Simulation summary

[r2SCAN] Ga₈Al (P-1): mean Bader basin volume (Ga) = 18.6 Å³, mean Bader basin volume (Al) = 14.6 Å³
[r2SCAN] ZrPd₆In₅ (Immm): electrons per atom (filled shells, Zr 4d) = 2.8, band centre from the Fermi level (filled shells, Zr 4d) = -3.07 eV, electrons per atom (filled shells, Pd 4d) = 9.3, band centre from the Fermi level (filled shells, Pd 4d) = -3.54 eV, electrons per atom (filled shells, In 5s) = 1.0, band centre from the Fermi level (filled shells, In 5s) = -6.69 eV